First-principles data

According to DFT-r2SCAN, orthorhombic Yb3Pd2Ga9 (Immm) has a shear modulus of 55.5 GPa, a Young's modulus of 138 GPa, a Poisson ratio of 0.24, a density of 9.00 g/cm³, a hydrostatic bulk modulus of 87.3 GPa and a universal anisotropy index of 0.20.
At the r²SCAN+rVV10 level, rhombohedral KAuCl2 (R-3m) shows a nearest neighbours (Au–Cl) of 2.29 Å and a nearest neighbours (K–Cl) of 3.06 Å.
At the r²SCAN+rVV10 shifted to the HSE06 gap level, monoclinic Cs3K2InCl6 (C2/m) shows a refractive index at long wavelengths of 1.68, an electronic permittivity of 2.82, a refractive index at 589 nm of 1.71, a birefringence at long wavelengths of 0.003, a birefringence at 589 nm of 0.003 and a Abbe number of 27.
At the r²SCAN+U level, cubic Ra2MnWO6 (Fm-3m) shows a mean Bader basin volume (Ra) of 24.2 Å³, a mean Bader basin volume (Mn) of 10.0 Å³, a mean Bader basin volume (W) of 8.5 Å³ and a mean Bader basin volume (O) of 13.0 Å³.
According to DFT-HSE06, cubic Ba2ZnSn (Fm-3m) has a calculated band gap of 0.11 eV.
According to DFT-r2SCAN, tetragonal Ba2Pt3ZnSn4 (P-4m2) has an interband ε2 (3 eV) of 6.2 and an interband ε2 (5 eV) of 7.4.
At the GW (G0W0 from r²SCAN) level, rhombohedral RbLuO2 (R-3m) shows a calculated least direct gap of 5.86 eV, a quasiparticle weight at valence top of 0.77, a quasiparticle weight at conduction bottom of 0.85, a calculated band gap with spin-orbit coupling of 5.62 eV and a calculated least direct gap with spin-orbit coupling of 5.67 eV.
According to DFT-r2SCAN, tetragonal MnRh2Ga3 (P4/mmm) has a plasma frequency of 3.73 eV, a rms Fermi velocity of 5.34 ×10⁵ m/s, a resistivity times mean free path of 20.1 ×10⁻¹⁶ Ω m², a lowest plasma frequency of 3.61 eV, a highest plasma frequency of 3.79 eV and a resistivity times mean free path along best axis of 18.9 ×10⁻¹⁶ Ω m².
According to DFT-r2SCAN, MnV2S4 (C2/m) has an other spins edge below the valence band top of 0.10 eV and an other spins edge above the conduction band bottom of 0.30 eV.
At the DFT-r2SCAN level, tetragonal EuNiOSe (P4/nmm) shows a formation energy of -1.82 eV per atom.
At the r²SCAN+U level, orthorhombic Cs2TlCoF6 (Immm) shows a field gradient Vzz (Co) of 23.1 ×10²¹ V/m², a field gradient's asymmetry (Co) of 0.09, a quadrupole coupling size (Co) of 234 MHz and a highest NQR line (Co) of 50.2 MHz.
According to DFT-r2SCAN, polar LiOsO3 has a sizes of spin moments (with spin-orbit coupling, Os) of 0.97 μB.
According to r²SCAN+rVV10, cubic perovskite CsGeBr3 has a bulk modulus of 28 GPa.
At the DFT-r2SCAN level, cubic TiRuZn4 (F-43m) shows a calculated band gap of 0.07 eV.
According to DFT-r2SCAN, monoclinic BaPd6O12 (C2/m) has a mean Bader charge (Ba) of 1.69 e, a mean Bader charge (Pd) of 1.44 e and a mean Bader charge (O) of -0.86 e.
According to DFT-r2SCAN, InSi23 (Pm-3n) has a field gradient Vzz (In) of 0.00 ×10²¹ V/m².
According to DFT-r2SCAN, YCoCuSi2 (I-4m2) has a bulk modulus of 130 GPa.
At the DFT-r2SCAN level, FePt3Zn2 (P4/mmm) (remark: elastically unstable) shows an elastic constant (C11) of 185 GPa, an elastic constant (C12) of 239 GPa, an elastic constant (C13) of 157 GPa, an elastic constant (C33) of 324 GPa, an elastic constant (C44) of 82.5 GPa and an elastic constant (C66) of 106 GPa.
According to DFT-r2SCAN, monoclinic BaAg2Al3 (C2/m) has a plasma frequency of 3.93 eV, a rms Fermi velocity of 6.27 ×10⁵ m/s, a resistivity times mean free path of 22.6 ×10⁻¹⁶ Ω m², a lowest plasma frequency of 2.30 eV, a highest plasma frequency of 5.34 eV and a resistivity times mean free path along best axis of 13.0 ×10⁻¹⁶ Ω m².
According to r²SCAN+rVV10, BaFeC (P4/nmm) has a mean Bader basin volume (Ba) of 37.2 Å³, a mean Bader basin volume (Fe) of 9.8 Å³ and a mean Bader basin volume (C) of 14.1 Å³.
At the DFT-r2SCAN level, tetragonal Zr2TiAuN (P4/mmm) shows a plasma frequency of 3.02 eV, a rms Fermi velocity of 3.62 ×10⁵ m/s, a resistivity times mean free path of 22.4 ×10⁻¹⁶ Ω m², a lowest plasma frequency of 2.84 eV, a highest plasma frequency of 3.10 eV and a resistivity times mean free path along best axis of 21.6 ×10⁻¹⁶ Ω m².
According to DFT-r2SCAN, cubic Laves phase YIr2 has a colour CIELAB (L*) of 85, a colour CIELAB (a*) of 2, a colour CIELAB (b*) of 0.00 and a colour CIELAB (C*) of 2.
According to r²SCAN+rVV10, orthorhombic FrFe2S3 (Cmcm) has a formation energy of -0.93 eV per atom.
According to DFT-HSE06, monoclinic ZnScInSe3 (P2_1/m) has a calculated band gap of 1.41 eV.
At the r²SCAN+rVV10 level, rhombohedral Tl3Y3HfTe8 (R-3m) shows a quadrupole coupling size (Hf) of 349 MHz and a highest NQR line (Hf) of 74.9 MHz.
At the r²SCAN+rVV10 level, monoclinic La6As3SeS2 (C2/m) shows an absorption of a small sphere in water (400 to 700 nm) of 9.4 μm²/μm³ and an absorption of a small sphere in water (700 to 1350 nm) of 23 μm²/μm³.
At the DFT-r2SCAN level, chalcopyrite BeSnAs2 (I-42d) shows a hole mass (in the ab plane) of 0.30 m_e and a hole mass (along c) of 0.36 m_e.
At the DFT-r2SCAN level, tetragonal ScCo4P2 (P4_2/mnm) shows a states at the Fermi level of 0.43 per eV per atom.
According to DFT-r2SCAN, orthorhombic SrInSn3 (Pnma) has a volume of 30.3 Å³ per atom.
According to DFT-r2SCAN, Y2MgF8 (C2/m) has a hole mass (along c) of 3.3 m_e and a hole mass (normal to the bc plane) of 43 m_e.
At the r²SCAN shifted to the HSE06 gap level, trigonal BaCoIO6 (P312) shows a refractive index at 589 nm (across c) of 1.99 and a refractive index at 589 nm (along c) of 1.86.
According to r²SCAN+rVV10, orthorhombic NHS7 (Pnma) has a field gradient Vzz (N) of -10.4 ×10²¹ V/m², a field gradient's asymmetry (N) of 0.43, a quadrupole coupling size (N) of 5.14 MHz, a highest NQR line (N) of 4.41 MHz, a field gradient Vzz (H) of 3.37 ×10²¹ V/m² and a field gradient's asymmetry (H) of 0.17.